Compound & Symmetry & Method & Result \\
\hline
Sc2IrAu intermetallic & P4/mmm, no. 123 & r²SCAN & mean Sc Bader volume 10.2 Å^3; mean Ir Bader volume 25.5 Å^3; mean Au Bader volume 25.9 Å^3 \\
Y6Zn2In intermetallic & Immm, no. 71 & r²SCAN & net magnetization 0.00 μ_B/atom \\
scandium niobium indium carbide (ScNb3In2C2) & P3m1, no. 156 & r²SCAN & V_zz(Sc) 1.87 ×10²¹ V/m²; Sc-site field-gradient asymmetry parameter 0.00; magnitude of e²qQ/h at the Sc site 9.95 MHz; highest pure quadrupole resonance frequency of scandium 2.13 MHz \\
Y2ScAl2 intermetallic & Immm, no. 71 & r²SCAN & volume-specific absorption cross-section σ_abs/V of a small sphere in H₂O (400–700 nm) 25 μm²/μm³; volume-specific absorption cross-section σ_abs/V of a small sphere in H₂O (700–1350 nm) 5.9 μm²/μm³ \\